First-principles data

Calculations on gaseous GeBr4 (name: germanium tetrabromide) with binary-encounter-Bethe (BEB) theory on G0W0 levels//ωB97X-D3(BJ) (remark: not checked against measurements) yield an E(σ_max) for electron-impact ionization of 60 eV.

Calculations on polar Pca2₁ HfO2 containing Ba on 6.25% of cation sites together with compensating O-site vacancies on 3.12% of O sites ((001) film at -2% biaxial strain, one quasi-random Hf30Ba2O62 cell, single domain, axis 1 the long one and 3 along the polarization as counted from fluorite) with DFT (r2SCAN) (remark: not checked against measurements) yield an elastic tensor component C11 of 411 GPa, an elastic tensor component C22 of 346 GPa, an elastic tensor component C33 of 377 GPa, an elastic tensor component C23 of 130 GPa, an elastic tensor component C13 of 126 GPa and an elastic tensor component C12 of 168 GPa.

Calculations on the band of the O-H stretch of OH bonded to Zr (the 2nd highest in wavenumber of 3 such; one mode per cell) at the reacting site before the step Zr-O-H* + Hf(NMe2)4 → Zr-O-Hf(NMe2)3* + HNMe2 (earlier: ZrCl4 binds at O-H and loses Cl as HCl, then H2O replaces the grafted group's Cl with OH, releasing HCl (three times)) on α-cristobalite SiO2(101) with 4.9 single silanols per nm² (1.6 nm² cell) with DFT-PBEsol (remark: such values missed their lab check in r2SCAN+rVV10) yield a harmonic vibrational wavenumber ν̃ of 3742 cm⁻¹.

Calculations on one impact of a neutral 25 eV Ne atom on one-layer-thick 2D MoS2 (incident along the normal, on a line that passes 1.44 Å from S at the top and 1.89 Å from S at the top, slab at 0 K, depths below the host's highest atom, negative above it) with r2SCAN molecular dynamics (remark: one trajectory, not a mean) yield an E_kin of the projectile at 0.8 fs of 25.01 eV, an E_kin of the projectile at 5 fs of 24.86 eV, an E_kin of the projectile at 9.3 fs of 23.81 eV, an E_kin of the projectile at 13.7 fs of 20.12 eV, an E_kin of the projectile at 16.6 fs of 16.73 eV and an E_kin of the projectile at 18.7 fs of 14.63 eV.